Q: What does transition-state theory on r2SCAN+rVV10 give for the reaction Ru(EtCp)2 → Ru(EtCp)* + EtCp* (Ru(EtCp)2 = bis(ethylcyclopentadienyl)ruthenium) at a full inhibitor layer of butanethiol (bound by BuSH → C4H9S* + ½ H2; 7.0 per nm²), less one molecule per cell, on clean Rh(111) (supercell area 0.99 nm², p_gas = 10 Pa) (remark: not checked against measurements; a surface atom is drawn up, over an unknown barrier; from a constrained structure, not a true saddle; r2SCAN+rVV10's magnetism here may be an artefact; the final products' energy is unknown; the reference layer relaxed to a lower form; with estimated vibrations)?
A: The log₁₀ of the net reaction rate per surface site (s⁻¹) at 150 °C, side reactions ignored is -60.6, the log₁₀ of the net reaction rate per surface site (s⁻¹) at 250 °C, side reactions ignored is -49.3 and the log₁₀ of the net reaction rate per surface site (s⁻¹) at 350 °C, side reactions ignored is -41.6.

Task: estimate the transition-state theory on HSE06-D3(BJ)//r2SCAN+rVV10 result for H2 adsorbed on amorphous MoO3 with 4.1 OH per nm² (a model of molybdenum's native oxide), carrying the product of O-H* + Ru(EtCp)(NC4H4) → O-Ru(EtCp)* + pyrrole (in-plane cell area 1.46 nm²) (remark: not checked against measurements; one patch of a glass that a learned potential made; the precursor's own reaction is doubtful).
Answer: Arrhenius Ea for molecular desorption at 250 °C 0.04 eV, log10(k_des/s⁻¹) for molecular desorption at 150 °C 12.1, log10(k_des/s⁻¹) for molecular desorption at 250 °C 12.2, log10(k_des/s⁻¹) for molecular desorption at 350 °C 12.2 and log10(k_des/s⁻¹) for molecular desorption at 450 °C 12.3

Q: What does transition-state theory on rev-vdW-DF2//r2SCAN+rVV10 give for the reaction Hf(NMe2)4 → C8H23HfN4* + H* (by C-H scission; Hf(NMe2)4 = tetrakis(dimethylamido)hafnium) at a full inhibitor layer of aniline (bound by aniline → aniline*; 1.3 per nm²) on clean Ir(111) (supercell area 1.59 nm², p_gas = 10 Pa) (remark: not checked against measurements; an unconfirmed saddle; with estimated vibrations)?
A: The Arrhenius activation energy of the surface reaction starting from the adsorbed state at 250 °C is 0.59 eV, the log10 k_fwd (k_fwd in s⁻¹, adsorbed reactant) at 250 °C is 2.0, the decadic logarithm of the reverse reaction rate constant, k in s⁻¹, at 250 °C is 5.1 and the log10 of the reaction probability per surface collision at 250 °C is -7.8.

Q: What does optB88-vdW//r2SCAN+rVV10 give for the reaction Mo(cht)(CO)3 → Mo(cht)(CO)2* + CO* (Mo(cht)(CO)3 = tricarbonyl(cycloheptatriene)molybdenum) at a full inhibitor layer of aniline (bound by aniline → C6H6N* + ½ H2; 2.7 per nm²) on clean W(110) (in-plane cell area 1.48 nm²) (remark: not checked against measurements)?
A: The ΔE, separated reactants → adsorbed products is -1.50 eV.